bcc Ti by SevenNet-l3i5 (machine-learned potential) (remark: doubtful: the cell is unstable against strain in DFT) -> G_VRH 7.95 GPa, E_Hill 23.25 GPa, c11 108.8 GPa, c12 98.29 GPa, c44 10.49 GPa, polycrystalline Poisson's ratio ν (Hill average) 0.462; vs experimental value: shear modulus = 15.3 GPa (β (bcc), 1273 K, average computed from measured single-crystal constants); Ti (hcp): Young's modulus = 116 GPa (average); Ti (α hcp, P63/mmc): Poisson's ratio = 0.32